monoclinic HfZr2N3 [P21/m] / MACE-MPA-0 (machine-learned potential) / lowest zone-center optical phonon frequency (negative if imaginary): 92.64 cm⁻¹
tetragonal RuFe2Ni [P4/mmm] / SevenNet-0 (machine-learned potential) / lowest zone-center optical phonon frequency (negative if imaginary): 155.9 cm⁻¹
rhombohedral Ga2Al3AsSb4 [R3m] / PBEsol / lowest zone-center optical phonon frequency (negative if imaginary): 32.37 cm⁻¹
CoCu [P-6m2] / PBE / lowest zone-center optical phonon frequency (negative if imaginary): 114.9 cm⁻¹
TiW4 [C2/m] / MACE-MPA-0 (machine-learned potential) / lowest zone-center optical phonon frequency (negative if imaginary): 126.5 cm⁻¹
orthorhombic ZrTiNiSi3 [Amm2] / PET-OMat-S (machine-learned potential) / lowest zone-center optical phonon frequency (negative if imaginary): 115.1 cm⁻¹
TiTaSi2 [R-3m] / PET-OMat-S (machine-learned potential) / lowest zone-center optical phonon frequency (negative if imaginary): 155.9 cm⁻¹
CdHgZnS3 [P3m1] / Stillinger-Weber (force field) / lowest zone-center optical phonon frequency (negative if imaginary): 56.38 cm⁻¹
perovskite MgGeO3 [Pnma] / rigid-ion Morse (force field) / lowest zone-center optical phonon frequency (negative if imaginary): 129.7 cm⁻¹
rhombohedral Zr2N2ClBr [R3m] / LDA / lowest zone-center optical phonon frequency (negative if imaginary): 100.1 cm⁻¹
cubic AuAlGa [F-43m] / PBEsol / lowest zone-center optical phonon frequency (negative if imaginary): 161.0 cm⁻¹
trigonal FeCoNi [P3m1] / EAM (force field) / lowest zone-center optical phonon frequency (negative if imaginary): 114.9 cm⁻¹